Computed values

formula & symmetry & system & method & remark & result & experiment \\
\hline
monoclinic InAl₂N₃ & Cm & neutral indium vacancy defect (site 2 of 2), pure-element reservoirs, 36-atom supercell & vdW-DF-cx & doubtful: it includes the strain energy of another functional's geometry & energy of formation 6.14 eV & - \\
cubic Ge₅C₃ & P4̄3m & - & DFT-LDA & - & VRH shear modulus G 93.14 GPa; Hill-averaged Young's modulus 229.4 GPa; Γ-point frequency of the computational cell's topmost phonon branch 609.2 cm^-1; Poisson's ratio from the Hill-averaged bulk and shear moduli 0.232; Vickers hardness (empirical model) 14.06 GPa; longitudinal acoustic velocity (polycrystalline average) 6.773 km s⁻¹ & - \\
orthorhombic ordered W₀.₅Mo₀.₅Si₂ & Cmme & (110) slab, 3.9 Å thick film & GGA-PBEsol & - & density of states N(E) averaged over approximately EF ± 0.2 eV 0.627 states/eV per atom & - \\
tetragonal Ga₃P₂As & I4̄m2 & - & GLLB-SC & - & computed Eg^dir 2.276 eV & - \\
FePt2Ni & Pmmm & - & GGA-PBEsol & - & average volume per atom 13.1 A^3/atom & - \\
tetragonal WCu & P4/mmm & at a (001) biaxial strain of -3% & optB88-vdW & - & density of states N(E) averaged over approximately EF ± 0.4 eV 0.592 states/eV per atom & - \\
trigonal Ga₃PAsSb & P3m1 & (112̄0) slab, 8.2 Å thick film & PET-MAD-S 1.6+D3(BJ) (machine-learned potential) & - & surface energy γ 0.73 J/m^2 & - \\
Ag3In & P-3m1 & (10-10) surface, 5.2 Å film & DFT-LDA & - & workfunction 4.61 eV & - \\
β-Si₃N₄ & - & - & HSE06@PBE & - & computed widest gap in the density of states around EF 5.795 eV; computed E_LUMO − E_HOMO 5.795 eV & Si3N4 (amorphous): band gap = 5.0 eV (stoichiometric) \\
hexagonal MoAl₅ & P6₃22 & - & DFT-LDA & doubtful: it includes the strain energy of another functional's geometry & formation energy from the elements -0.24 eV per atom & - \\
orthorhombic ordered Zr₀.₅Ti₀.₅Si₂ & Amm2 & neutral silicon vacancy defect (site 4 of 4), supercell of 30 atoms & rev-vdW-DF2 & - & density of states N(E) averaged over approximately EF ± 0.4 eV 0.305 states/eV per atom & - \\
tetragonal Bi₂O₂Se & I4/mmm & (101) slab, 3.7 Å thick film & SevenNet-l3i5 (machine-learned potential) & - & surface energy γ 0.32 J/m^2 & - \\
C & Fd-3m & (111) surface, 10.3 Å film, hydrogen-capped & PBEsol+D3 & - & IP 3.48 eV & - \\
rhombohedral ordered Al₀.₅Ga₀.₅InO₃ & R3 & - & LAK & - & computed band gap 3.18 eV & - \\
Mg5S3Se2 & R3m & (11-20) surface, 4.1 Å film & rSCAN & - & computed Eg^dir 3.416 eV & - \\
orthorhombic TiTaSi₄ & F222 & neutral silicon vacancy defect (10-fold site), pure-element reservoirs, 36-atom supercell & GGA-PBEsol & - & energy of formation 2.54 eV & - \\